Simulation summary

r2SCAN run on F₆MgSb [R3̄] finished: formation energy = -2.86 eV/atom
r2SCAN run on AgCFeSc₂ [P4/mmm] finished: electrons per atom (filled shells, Sc 3d) = 1.8, band centre from the Fermi level (filled shells, Sc 3d) = -2.09 eV, electrons per atom (filled shells, Fe 3d) = 6.7, band centre from the Fermi level (filled shells, Fe 3d) = -2.35 eV, electrons per atom (filled shells, Ag 4d) = 9.7, band centre from the Fermi level (filled shells, Ag 4d) = -5.16 eV
r2SCAN run on Al₂InY [P4/mmm] finished: field gradient Vzz (Al) = 2.30 ×10²¹ V/m², field gradient's asymmetry (Al) = 0.14, quadrupole coupling size (Al) = 8.14 MHz, highest NQR line (Al) = 2.43 MHz
r2SCAN run on GaMg₂N₄P [Pmn2₁] finished: electron density of states mass = 0.34 m_e, effective density of conduction states at 300 K = 4.9e+18 per cm³, distance to the next conduction band = 1.36 eV, hole mass = 1.8 m_e, hole density of states mass = 3.5 m_e, effective density of valence states at 300 K = 1.7e+20 per cm³
r2SCAN run on AuBa₃ [P4/mmm] finished: plasma frequency = 2.75 eV, rms Fermi velocity = 4.37 ×10⁵ m/s, resistivity times mean free path = 29.5 ×10⁻¹⁶ Ω m², lowest plasma frequency = 2.44 eV, highest plasma frequency = 2.88 eV, resistivity times mean free path along best axis = 26.4 ×10⁻¹⁶ Ω m²
r²SCAN+rVV10 run on PdSr₂Zn [R3m] finished: mean Bader basin volume (Sr) = 35.8 Å³, mean Bader basin volume (Pd) = 34.7 Å³, mean Bader basin volume (Zn) = 24.6 Å³
r2SCAN run on GaMg₅Ni₆ [Immm] finished: magnetisation = 0.12 T, spin polarisation at Fermi level = 4 %
r2SCAN run on TmMnGe [Pnma] finished: absorption of a small sphere in water (400 to 700 nm) = 15 μm²/μm³, absorption of a small sphere in water (700 to 1350 nm) = 5.3 μm²/μm³
r2SCAN run on BiMg₂Sc [P4/mmm] finished: absorption of a small sphere in water (400 to 700 nm) = 17 μm²/μm³, absorption of a small sphere in water (700 to 1350 nm) = 7.3 μm²/μm³
HSE06 run on ordered MgSe₀.₅S₀.₅ [P3m1] finished: calculated least direct gap = 3.86 eV, calculated band gap with spin-orbit coupling = 3.73 eV, calculated least direct gap with spin-orbit coupling = 3.73 eV
r2SCAN run on Cu₂Sc₂Zn₃ [C2/m] finished: states at the Fermi level per eV per atom of its element (Sc 3d) = 1.16, states at the Fermi level per eV per atom of its element (Cu 3d) = 0.083, states at the Fermi level per eV per atom of its element (Zn 3d) = 0.011
r²SCAN + SOC run on Co₅Nb [Cmmm] finished: magnetic anisotropy constant = 0.59 MJ/m³, magnetic anisotropy energy = 0.052 meV per magnetic atom, magnetic anisotropy field = 1.4 T, magnetic hardness parameter = 0.80, bound on the energy product = 231 kJ/m³, spin magnetisation = 1.08 T